When K replacing In (K_In) in zinc blende InP (space group F-43m) (charge -2, K relaxed off the site, no free-carrier scattering, 1e20 defects/cm³, 300 K, relaxation-time approximation) is calculated with HSE06 (partly with r²SCAN force constants) + T-matrix and Boltzmann transport (remark: the same calculation in r2SCAN missed its lab check on dopants that give free carriers; the defect's scattering is probably a little low), the phonon frequency (below which 50% of the heat is carried) is 0.78 THz and the phonon mean free path (below which 50% of the heat is carried) is 560 nm. We ran PBEsol (partly with r²SCAN force constants) + T-matrix and Boltzmann transport on Al replacing Zn (Al_Zn) in sphalerite ZnTe (charge +1, no free-carrier scattering, 1e20 defects/cm³, 300 K, relaxation-time approximation) (remark: the same calculation in r2SCAN missed its lab check on dopants that give free carriers; the defect's scattering is probably a little low) and found that its phonon frequency (below which 50% of the heat is carried) is 0.90 THz and its phonon mean free path (below which 50% of the heat is carried) is 560 nm. When Mo replacing B (Mo_B) in c-BAs (neutral, 1 unpaired electron, 1e20 defects/cm³, 300 K, relaxation-time approximation) is calculated with r²SCAN + T-matrix and Boltzmann transport (remark: this method missed its lab check; leaves out scattering by the defect's spin or reorientation; rough, as its electronic state depends on the k-points), the phonon frequency (below which 50% of the heat is carried) is 3.6 THz and the phonon mean free path (below which 50% of the heat is carried) is 150 nm. We ran r²SCAN + T-matrix and Boltzmann transport on Fe replacing Si (Fe_Si) in 4H-SiC (space group P63mc) (4H polytype, hexagonal (h) Si site, charge +2, 2 unpaired electrons, no free-carrier scattering, 1e20 defects/cm³, 300 K, relaxation-time approximation) (remark: this method missed its lab check on dopants that give free carriers; the defect's scattering is probably a little low; leaves out scattering by the defect's spin or reorientation) and found that its phonon frequency (below which 50% of the heat is carried) is 3.3 THz and its phonon mean free path (below which 50% of the heat is carried) is 1300 nm. When Cd replacing In (Cd_In) in zinc blende InAs (charge -1, no free-carrier scattering, 1e20 defects/cm³, 300 K, relaxation-time approximation) is calculated with HSE06 (partly with r²SCAN force constants) + T-matrix and Boltzmann transport (remark: the same calculation in r2SCAN missed its lab check on dopants that give free carriers; the defect's scattering is probably a little low), the phonon frequency (below which 50% of the heat is carried) is 1.1 THz and the phonon mean free path (below which 50% of the heat is carried) is 460 nm. When interstitial Mg in BN (space group F-43m) (neutral, 1e20 defects/cm³, 300 K, relaxation-time approximation) is calculated with PBEsol (partly with r²SCAN force constants) + T-matrix and Boltzmann transport (remark: the same calculation in r2SCAN missed its lab check; from a small supercell, whose images affect the defect strongly), the phonon frequency (below which 50% of the heat is carried) is 4.7 THz and the phonon mean free path (below which 50% of the heat is carried) is 630 nm. We ran HSE06 (partly with r²SCAN force constants) + T-matrix and Boltzmann transport on W replacing Si (W_Si) in zinc blende Ge0.5Si0.5 (ordered model, charge -1, 1 unpaired electron, no free-carrier scattering, 1e20 defects/cm³, 300 K, relaxation-time approximation) (remark: the same calculation in r2SCAN missed its lab check on dopants that give free carriers; leaves out scattering by the defect's spin or reorientation; from a small supercell, whose images affect the defect strongly; the real, disordered material conducts heat much less well; the force constants are rough) and found that its phonon frequency (below which 50% of the heat is carried) is 1.4 THz and its phonon mean free path (below which 50% of the heat is carried) is 370 nm. We ran r²SCAN + T-matrix and Boltzmann transport on a substitutional Te dopant (Te_Si) in diamond cubic Si (neutral, 1e20 defects/cm³, 300 K, relaxation-time approximation) (remark: this method missed its lab check; rough, as its electronic state depends on the k-points; sensitive to a small gap between the defect's levels) and found that its phonon frequency (below which 50% of the heat is carried) is 1.5 THz and its phonon mean free path (below which 50% of the heat is carried) is 700 nm.